DFT results

According to DFT (r2SCAN), the (103) surface of ZnSb2 [P41212] (remark: perhaps lowered by a distortion) has a surface energy per unit area of 0.44 J m⁻².
At the DFT (r2SCAN) level, the (100) surface of Sr4Ga11Ge12 [Pm-3n] shows a surface energy per unit area of 0.80 J m⁻².
According to DFT (r2SCAN), the As2I12Mg3(2-1-14) surface [P-3, trigonal] has a surface energy per unit area of 0.09 J m⁻².
According to r²SCAN+rVV10, the CsH3Sn(10-10) surface [R3m, rhombohedral] has a surface energy per unit area of 0.14 J m⁻².
According to DFT (r2SCAN), the AlBRu(111) surface [Cmcm, orthorhombic] has a surface energy per unit area of 0.72 J m⁻².
According to r²SCAN+rVV10, the BiIn4Te3(210) surface [Pm-3m, cubic] has a surface energy per unit area of 0.52 J m⁻².
According to DFT (r2SCAN), the (110) surface of L10 MnGa [P4/mmm] has a surface energy per unit area of 1.31 J m⁻².
At the DFT (r2SCAN) level, the CdO5Ti2(041) surface [Cmcm, orthorhombic] shows a surface energy per unit area of 0.88 J m⁻².
At the r²SCAN+rVV10 level, the Cl5CsI2(1-11) surface [P-1, triclinic] shows a surface energy per unit area of 0.14 J m⁻².
At the DFT (r2SCAN) level, the GeLi3MgP3(20-1) surface [Cc, monoclinic] shows a surface energy per unit area of 0.72 J m⁻².
According to DFT (r2SCAN), the perovskite CaMnO3(121) surface [Pnma, orthorhombic] has a surface energy per unit area of 1.33 J m⁻².
At the r²SCAN+rVV10 level, the (01-12) surface of NF3 [R3m] shows a surface energy per unit area of 0.08 J m⁻².
At the DFT (r2SCAN) level, the Cs3GaOS2(110) surface [P21/c, monoclinic] shows a surface energy per unit area of 0.23 J m⁻².
At the r²SCAN+U level, the (010) surface of Cu2MnSnO4 [P2/m] (remark: may be polar) shows a surface energy per unit area of 0.85 J m⁻².
According to DFT (r2SCAN), the CGaZr2(0001) surface [P63/mmc, hexagonal] has a surface energy per unit area of 2.02 J m⁻².
At the DFT (r2SCAN) level, the (001) surface of ScZr2N3 [I4/mmm] shows a surface energy per unit area of 1.47 J m⁻².
At the DFT (r2SCAN) level, the (20-21) surface of Ti4GeB2N2 [P-6m2] shows a surface energy per unit area of 2.08 J m⁻².
At the DFT (r2SCAN) level, the ScMo2C2H(01-13) surface [P-3m1, trigonal] shows a surface energy per unit area of 2.12 J m⁻².
At the r²SCAN+rVV10 level, the (010) surface of GaAs5 [Pna21] shows a surface energy per unit area of 0.21 J m⁻².
According to DFT (r2SCAN), the CuP3Si2(110) surface [Cmc21, orthorhombic] has a surface energy per unit area of 0.76 J m⁻².
According to r²SCAN+rVV10, the AcKS2(10-10) surface [P63/mmc, hexagonal] has a surface energy per unit area of 0.61 J m⁻².
According to DFT (r2SCAN), the AsMgSbSn(012) surface [I212121, orthorhombic] has a surface energy per unit area of 0.56 J m⁻².
According to r²SCAN+rVV10, the AgPPt5(113) surface [P4/mmm, tetragonal] has a surface energy per unit area of 1.79 J m⁻².
According to r²SCAN+rVV10, the ordered InGe1.5Si0.5S(01-15) surface [P3m1, trigonal] (remark: perhaps lowered by a distortion) has a surface energy per unit area of 0.88 J m⁻².
According to DFT (r2SCAN), the Ca2Cu3Mg2Zn12(0001) surface [R-3m, rhombohedral] has a surface energy per unit area of 1.04 J m⁻².
At the r²SCAN+rVV10 level, the AgGaP4Si2(103) surface [I-42m, tetragonal] shows a surface energy per unit area of 0.95 J m⁻².
According to DFT (r2SCAN), the AgAlMg2Te4(102) surface [I-42m, tetragonal] has a surface energy per unit area of 0.37 J m⁻².
According to r²SCAN+U, the (010) surface of Hg3WO4 [C2/c] has a surface energy per unit area of 0.18 J m⁻².
According to r²SCAN+rVV10, the (10-2) surface of Ga3OCl5 [P-1] (remark: perhaps lowered by a distortion) has a surface energy per unit area of 0.18 J m⁻².
According to DFT (r2SCAN), the Ga4GeS4(111) surface [Pa-3, cubic] has a surface energy per unit area of 0.64 J m⁻².
According to DFT (r2SCAN), the S2Sc3Si(150) surface [Immm, orthorhombic] has a surface energy per unit area of 0.87 J m⁻².
According to r²SCAN+U, the Mo2O4Zn(111) surface [Fd-3m, cubic] has a surface energy per unit area of 1.64 J m⁻².